DFT results

Calculations on the etch step NF3(g) → F (on 2 Hf) + NF2 (on 1 Hf) (NF3 breaking its N-F bond) on clean m-HfO2(001) (1.06 nm² supercell) with transition-state theory on HSE06-D3(BJ)//r2SCAN+rVV10 (remark: not checked against measurements; the surface is metastable, as it has a lower form) yield a log10 of the rate of passing over the activation barrier in s⁻¹ per available site, gas reactant at 1 Torr, 25 °C of -2.3, a log10 of the rate of passing over the activation barrier in s⁻¹ per available site, gas reactant at 1 Torr, 250 °C of -0.4, a log10 of the rate of passing over the activation barrier in s⁻¹ per available site, gas reactant at 1 Torr, 600 °C of 0.8, a log10 of the first-order rate constant in s⁻¹ for reaction of the adsorbed reactant at 25 °C of 5.7 and a log10 of the first-order rate constant in s⁻¹ for reaction of the adsorbed reactant at 250 °C of 8.8. With transition-state theory on HSE06-D3(BJ)//r2SCAN+rVV10 with a ωB97M-V cluster correction, we obtain for the reaction B(CH3)3(g) → B(CH3)2* + CH3* (dissociative adsorption) at the two atoms of one dimer (bare Ge and bare Ge) on Ge(001)-(2×1) with all other surface sites capped by H (2.56 nm² supercell) (remark: r2SCAN+rVV10 missed its lab check on barriers) a log10 of the gas-surface reaction rate in s⁻¹ per free site at a reactant gas pressure of 1 Torr and 300 °C of -0.8, a log10 of the gas-surface reaction rate in s⁻¹ per free site at a reactant gas pressure of 1 Torr and 400 °C of -0.7, a log10 of the gas-surface reaction rate in s⁻¹ per free site at a reactant gas pressure of 1 Torr and 500 °C of -0.6, a log₁₀ of the first-order rate constant for reaction from the adsorbed state, in s⁻¹, at 300 °C of 5.8, a log₁₀ of the first-order rate constant for reaction from the adsorbed state, in s⁻¹, at 400 °C of 6.5 and a log₁₀ of the first-order rate constant for reaction from the adsorbed state, in s⁻¹, at 500 °C of 7.0. With transition-state theory on RPBE//r2SCAN+rVV10, we obtain for the etch step (*O)3Si(OH) + HF(g) → (*O)3SiF + H2O(g) (HF replacing OH) on amorphous SiO2 with 4.1 OH per nm² (at a site where one Si atom starts bonded to O at 1.59, O at 1.61, O at 1.64, O at 1.65 Å, 1.45 nm² cell) (remark: r2SCAN+rVV10 missed its lab check on barriers; a lower path may exist; one patch of a glass that a learned potential made; one site of one small amorphous model; the surface is metastable, as it has a lower form) a log10 of the rate of passing over the activation barrier in s⁻¹ per available site, gas reactant at 1 Torr, 25 °C of -15.8, a log10 of the rate of passing over the activation barrier in s⁻¹ per available site, gas reactant at 1 Torr, 250 °C of -8.0, a log10 of the rate of passing over the activation barrier in s⁻¹ per available site, gas reactant at 1 Torr, 600 °C of -3.9, a log10 of the first-order rate constant in s⁻¹ for reaction of the adsorbed reactant at 25 °C of -12.1, a log10 of the first-order rate constant in s⁻¹ for reaction of the adsorbed reactant at 250 °C of -1.4 and a log10 of the first-order rate constant in s⁻¹ for reaction of the adsorbed reactant at 600 °C of 4.3. Calculations on the etch step H2O2(g) → H2O (near the surface, with no covalent bond to it) + O (on the site's own Si and its neighbour Si), with the surface's Si-Si parted (the first reaction of H2O2 near the Si-H end group's bond of (*Si)2(*SiH)SiH) on Si(100) 2×1 with both atoms of every dimer bearing one H (1.18 nm² supercell) with transition-state theory on RPBE//r2SCAN+rVV10 (remark: r2SCAN+rVV10 missed its lab check on barriers; another bond may react more easily) yield a log10 of the rate of passing over the activation barrier in s⁻¹ per available site, gas reactant at 1 Torr, 25 °C of -12.0, a log10 of the rate of passing over the activation barrier in s⁻¹ per available site, gas reactant at 1 Torr, 250 °C of -5.8 and a log10 of the rate of passing over the activation barrier in s⁻¹ per available site, gas reactant at 1 Torr, 600 °C of -2.2. Calculations on the reaction SiH3CH3(g) → SiH2CH3* + H* (dissociative adsorption) at two neighbouring atoms of a step's edge (bare Si and bare Si) on stepped 4H-SiC(000-1) surface with bilayer steps, H-terminated except at the reaction site (2.62 nm² supercell) with transition-state theory on ωB97M-V//r2SCAN+rVV10 (remark: r2SCAN+rVV10 missed its lab check on barriers; a barrierless path may exist; a spin crossing wasn't calculated; a structure isn't fully relaxed; its electronic state is in doubt) yield a log10 of the gas-surface reaction rate in s⁻¹ per free site at a reactant gas pressure of 1 Torr and 1100 °C of 3.0, a log10 of the gas-surface reaction rate in s⁻¹ per free site at a reactant gas pressure of 1 Torr and 1350 °C of 3.0 and a log10 of the gas-surface reaction rate in s⁻¹ per free site at a reactant gas pressure of 1 Torr and 1600 °C of 3.1. With transition-state theory on r2SCAN+rVV10, we obtain for the reaction SiHCl3(g) → SiHCl2* + Cl* (dissociative adsorption) at two bonded surface atoms (bare Ge and bare Ge) on otherwise H-terminated Si(110) (1.25 nm² supercell) (remark: this method missed its lab check on barriers) a log10 of the gas-surface reaction rate in s⁻¹ per free site at a reactant gas pressure of 1 Torr and 400 °C of -0.1, a log10 of the gas-surface reaction rate in s⁻¹ per free site at a reactant gas pressure of 1 Torr and 600 °C of 0.2, a log10 of the gas-surface reaction rate in s⁻¹ per free site at a reactant gas pressure of 1 Torr and 800 °C of 0.4, a log10 of the gas-surface reaction rate in s⁻¹ per free site at a reactant gas pressure of 1 Torr and 1000 °C of 0.6, a log₁₀ of the first-order rate constant for reaction from the adsorbed state, in s⁻¹, at 400 °C of 8.5 and a log₁₀ of the first-order rate constant for reaction from the adsorbed state, in s⁻¹, at 600 °C of 9.2. Calculations on the ligand transfer F* + AlCl(CH3)2 → CH3* + AlFCl(CH3), which hands CH3 to the added Hf atom (originally bonded to 6 F) on HfF4(100) with a single HfF4 unit added (1.52 nm² supercell) with transition-state theory on RPBE//r2SCAN+rVV10 (remark: r2SCAN+rVV10 missed its lab check on barriers; a higher saddle may lie on the way; the barrier may be largely the molecule's release from another site; the products lie above the transition state) yield a log10 of the rate of passing over the activation barrier in s⁻¹ per available site, gas reactant at 1 Torr, 250 °C of -8.8 and a log10 of the rate of passing over the activation barrier in s⁻¹ per available site, gas reactant at 1 Torr, 350 °C of -7.7. Calculations on the etch step HF(g) → F (on 1 Mo) + H (on 2 Mo) (HF splitting its H-F bond, starting over Mo and S) on monolayer MoS2, with one top S in 16 missing (cell area 1.40 nm²) with transition-state theory on RPBE//r2SCAN+rVV10 (remark: not checked against measurements) yield a log₁₀[r(1 Torr, 25 °C)/s⁻¹] for reaction from the gas phase (r per free site) of -10.7, a log₁₀[r(1 Torr, 250 °C)/s⁻¹] for reaction from the gas phase (r per free site) of -5.0 and a log₁₀[r(1 Torr, 600 °C)/s⁻¹] for reaction from the gas phase (r per free site) of -1.8.